crystal; space group; system; functional; remark; result
LiLaSn₂; Cmcm; r2SCAN-optimized geometry with lattice parameters c < a < b; hybrid DFT (HSE06); -; "(ρ₀λ)_a, constant mean free path 24.4 ×10⁻¹⁶ Ω m²; product of bulk resistivity and electron mean free path for current along b, with constant mean free path 75.1 ×10⁻¹⁶ Ω m²; ρ₀λ product along c (constant mean free path approximation) 26.0 ×10⁻¹⁶ Ω m²; product of bulk resistivity and electron mean free path ρ0λ (constant λ, conductivity averaged over directions) 32.4 ×10⁻¹⁶ Ω m²"
thermal AB-cycle ALD of Mo₃Si (A = MoO₂Cl₂, B = SiH₂I₂) on Si-terminated Mo₃Si(110); -; doses: 10 Pa for 2 s then 100 Pa for 10 s, with 5 s purges; a mean-field microkinetic model on rev-vdW-DF2 (worse than guessing on published processes); "this model missed its lab check; some by-products' volatility is assumed; saturation is unsure, as dense layers rebuild the surface; no growth of Mo3Si, with solid SiO2 favoured; that may be false, as this functional puts deposition too far uphill"; "net GPC (Mo, 200 °C) 0.00 atoms/nm²; net GPC (Si, 200 °C) 0.00 atoms/nm²; net GPC (Mo, 300 °C) 0.00 atoms/nm²; net GPC (Si, 300 °C) 0.00 atoms/nm²; net GPC (Mo, 400 °C) 0.00 atoms/nm²; net GPC (Si, 400 °C) 0.00 atoms/nm²"
bare Cu2O(111); -; ordered monolayer of the phosphonic acid C6H7O3P (R-PO(OH)2 → RPO3H* + H*, R = phenyl, H* on a surface anion), 3.23 molecules per nm², 1 per cell; r²SCAN+rVV10 on rev-vdW-DF2 geometries; "not checked against measurements; a non-stoichiometric surface may be more stable; includes a rearrangement of the surface"; reaction energy per molecule relative to the uncoated surface and gas-phase molecules (negative = favorable) -2.65 eV
α-Al2O3; R-3c; Cd on Al's site, charge -1; DFT (PBEsol); -; "d_Cd–O (3 nearest O) 2.05 Å; Cd–O bond-stretching stiffness for each of the 3 O atoms closest to Cd 12.9 eV/Å²; d(Cd–O) for the 4th–6th nearest O atoms 2.33 Å; radial spring constant between cadmium and the 4th to 6th closest oxygen atoms 3.2 eV/Å²"
gas-phase dissociative electron attachment e⁻ + SnH3Me → SnH3⁻ + CH3; -; -; ωB97M-V//ωB97X-D3(BJ); not checked against measurements; Eth (thermochemical, 0 K) 1.06 eV
alpha-quartz SiO₂; P3₂21; interstitial nitrogen atom (Nᵢ), net magnetization 1 μB (q = -2), 0 μB (q = -3), metastable geometry for q = -3; DFT (r2SCAN); "one charge is never the lowest (negative U); an unsure charge correction; one vibration describes it poorly; such barriers missed their lab check, and real ones can be far lower"; "classical activation energy for electron capture at charge -2, from the CC diagram 0.53 eV; ΔEb for e⁻ capture (Marcus), initial charge state -2 0.24 eV; non-radiative hole-capture barrier by Marcus theory, starting from charge state -3 1.79 eV"
Si; -; substitutional tin dopant complexed with the vacancy (Sn_Si–Vac_Si), charge -2, atom: Si with 3 Si at 2.35 to 2.39 Å and 1 Sn at 2.81 Å, 2.3 Å from the defect; r²SCAN ΔSCF; "such values missed their lab check; one k-point can split like atoms by about 0.3 eV; the frozen core may make Si's shifts 10 to 20% too large"; "Si 2p core-level binding energy shift from the defect-free crystal -1.09 eV; initial-state component of the silicon 2p XPS chemical shift, referenced to the defect-free host -0.86 eV; core-hole screening component of the silicon 2p XPS chemical shift vs. the defect-free crystal -0.23 eV"
polar orthorhombic (space group No. 29) ZrO₂ co-substituted with La (6.25% of cation sites) and Si (3.12% of cation sites) plus compensating O-site vacancies (1.56% of O sites); -; zero pressure, one Zr₂₉La₂SiO₆₃ SQS; hybrid DFT (HSE06); "not checked against measurements; the polar phase is strongly distorted"; mean optical dielectric constant 4.57
the reaction 10 TaN(s) + N2H4(g) → 2 Ta5N6(s) + 2 H2(g); -; -; rev-vdW-DF2; not checked against measurements; "ΔE_elec of reaction -1.92 eV; ΔG at 200 °C with each gas at 1 bar -3.01 eV; ΔG at 300 °C with each gas at 1 bar -3.12 eV; ΔG at 400 °C with each gas at 1 bar -3.24 eV"
electron attachment to an isolated Mg(NCO)₂ molecule with dissociation into neutral Mg(NCO) and the NCO⁻ anion; -; -; CCSD(T)//ωB97X-D3(BJ); not checked against measurements; Eth (thermochemical, 0 K) 1.24 eV
amorphous InGaZnO4; -; "O atom (neighbours In at 2.12 Å (which has 4 O), Ga at 2.12 Å (6 O), In at 2.13 Å (6 O), In at 2.42 Å (6 O); 2.21 Å from the defect) at an O vacancy (charge +2; the missing O was bonded to 3 In and 1 Ga; nearest metals In at 2.1 Å, Ga at 2.3 Å, In at 2.5 Å, In at 3.0 Å and Ga at 3.3 Å), 1 eV broadening, energy scale calibrated to ZnO's measured peak"; r²SCAN with a full core hole; "such values missed their lab check; a learned potential made the glass; includes a lasting rearrangement of the glass"; "O K-edge absorption threshold (taken at a cross-section of 0.25 Mb) 531.36 eV; normalized first moment of the O K-edge XAS spectrum over 528–548 eV 538.35 eV; energy position of peak 1 of 2 in the O K-edge X-ray absorption near-edge structure 534.8 eV; O K-edge XAS peak position (peak 2 of 2) 546.9 eV"
amorphous In-Ga oxide (In:Ga = 2:1); -; Ga atom (bonded to 5 O at 1.88 to 2.22 Å), defect-free, quenched sample 1; r²SCAN with semicore states; "such values missed their lab check; a learned potential made the glass"; ⁷¹Ga quadrupole coupling C_Q (eQV_zz/h) -24.3 MHz
Al(CH3)Cp adsorbed on Al/Sc-terminated Al3Sc(111); -; -; rev-vdW-DF2; this method missed its lab check; energy of formation from Al(s), CH₄(g) and H₂(g) 5.33 eV
bare W(110); -; ordered monolayer of the phosphonic acid C11H25O3P (R-PO(OH)2 → RPO3H* + ½ H2, R = undecyl), 4.72 molecules per nm², 1 per cell; optB88-vdW on rev-vdW-DF2 geometries; not checked against measurements; reaction energy per molecule relative to the uncoated surface and gas-phase molecules (negative = favorable) -4.14 eV
the aqueous half-reaction [VO2Cl(H2O)3] + e⁻ ⇌ [VOCl(OH)2(H2O)]⁻ + H2O; -; -; r²SCAN-D4/SMD//B3LYP-D4 with 12 explicit outer waters; the method's mean absolute error on like measurements is 0.30 V; standard potential E° vs. SHE 0.41 V
CH₂CHC(ads) → CHCHC(ads) + H(ads) on the Ir(111) surface; -; -; harmonic transition-state theory on RPBE//rev-vdW-DF2; -; "log10 k_fwd (s⁻¹) at 200 °C 5.8; log10 k_fwd (s⁻¹) at 300 °C 7.1; log10 k_fwd (s⁻¹) at 400 °C 8.0; log10 of the reverse rate constant in s⁻¹ at 300 °C, per site at unit coverages 7.6"
aqueous-phase [Cu(C₂H₆O₂)(H₂O)₅]2+; -; "octahedral, doublet, ligand bound by 1 alcohol OH, protonated at alcohol O and coordinated alcohol O; ligand, in any protonation state: ethylene glycol"; ωB97M-V/SMD//B3LYP-D4 with 12 explicit outer waters; a species often fell apart among outer waters; total IAO charge on the outer water molecules 0.52 e
clean (111) surface of copper; -; "reaction HfCp(NMe2)3 → C11H22HfN3* + H* (by C-H scission; HfCp(NMe2)3 = (cyclopentadienyl)tris(dimethylamido)hafnium) at a full inhibitor layer of pivalic acid (bound by tBuCOOH → C5H9O2* + ½ H2; 3.4 per nm²), 1.48 nm² surface unit cell, gas-phase pressure of 10 Pa"; transition-state theory on optB88-vdW//r²SCAN+rVV10; "not checked against measurements; a product has no bond to the surface, and might desorb; an unconfirmed saddle; the inhibitors move aside, over an unknown barrier; with estimated vibrations"; lg(k_rev/s⁻¹), T = 250 °C 6.9
monoclinic (P21/c) Hf0.25Zr0.75O2 with uncompensated vacancies on 4.69% of the O sites; -; stress-free, one quasi-random Zr24Hf8O61 cell; r²SCAN+rVV10; not checked against measurements; "direction-averaged clamped-strain static permittivity 19.5; mean optical dielectric constant 5.62; lowest eigenvalue of the clamped static dielectric tensor 15.6; middle eigenvalue of the static dielectric tensor at fixed strain 20.6; largest principal low-frequency dielectric constant, clamped (fixed strain) 22.3"
gas-phase dissociation MoPhCl5⁻ → MoPhCl4 + Cl⁻; -; -; ωB97M-V//ωB97X-D3(BJ); "not checked against measurements; far from the other functionals"; ΔE_diss(0 K) 1.98 eV
WC; P-6m2; Ag migration by the vacancy mechanism, on W's site, paired with a vacancy of W; DFT (r2SCAN); -; "net Bader charge of the Ag atom in the transition state 0.23 e; m_Ag at the TS 0.0 μ_B; V_rel (saddle point) 1.4 Å3; shortest Ag–C separation in the transition-state geometry 2.14 Å; shortest Ag–W separation in the transition-state geometry 2.52 Å"
Nb; Im-3m; dissolved Mo; DFT (r2SCAN); this method missed its lab check on differences between solutes; equilibrium Ea for diffusion via vacancies, from the ground-state site 3.95 eV
an adatom of Ni on free-standing monolayer 2H-MoTe2; -; -; r²SCAN+rVV10; -; lowest-energy charge state for a mid-gap Fermi level 0.00 e
the reaction HCOOH* + F* → HCOO* + HF* on Mo(110); -; -; RPBE//rev-vdW-DF2; the top lies below the separated reactants or products; E_act vs. separately adsorbed reactants 0.38 eV